IGZO (InGaZnO4) in Cmcm, orthorhombic by HSE06 hybrid DFT => computed widest gap near the Fermi level 2.753 eV, computed gap between filled and empty levels 2.753 eV; vs experiment: InGaZnO4 (phase not stated): band gap = 3.4 eV